According to r2SCAN, SrNiF6 [R-3m] has a shear modulus of 30 GPa and a Young's modulus of 77 GPa.
According to r2SCAN+rVV10, Cr2MnTl2O6 [C2/c, No. 15] has a shear modulus of 30 GPa and a Young's modulus of 72 GPa.
According to r2SCAN, Al2Ta3Ti2C3 [R-3m, No. 166] has a shear modulus of 132 GPa and a Young's modulus of 322 GPa.
At the r2SCAN level, A15 RhV3 shows a shear modulus of 115 GPa and a Young's modulus of 297 GPa.
According to r2SCAN, MnB4O6N [I-4m2, No. 119] has a shear modulus of 142 GPa and a Young's modulus of 361 GPa.
At the r2SCAN level, LiZrSn [P63/mmc] shows a shear modulus of 64 GPa and a Young's modulus of 153 GPa.
According to PBE, NaLuS2 (sodium lutetium sulfide) [R-3m, No. 166] has a shear modulus of 32.2 GPa and a Young's modulus of 79 GPa.
According to r2SCAN, CdCrO3(SO4) [P-1] has a shear modulus of 11.8 GPa and a Young's modulus of 30.3 GPa.
According to PBE, MnP-type ruthenium arsenide has a shear modulus of 65 GPa and a Young's modulus of 174 GPa.
According to r2SCAN, ZrAuAl [P63/mmc] has a shear modulus of 68 GPa and a Young's modulus of 174 GPa.
At the r2SCAN level, Yb2PI [R-3m, No. 166] shows a shear modulus of 29.7 GPa and a Young's modulus of 71 GPa.
According to r2SCAN+U, Y2VO4(PO4) [I-4m2] has a shear modulus of 57 GPa and a Young's modulus of 150 GPa.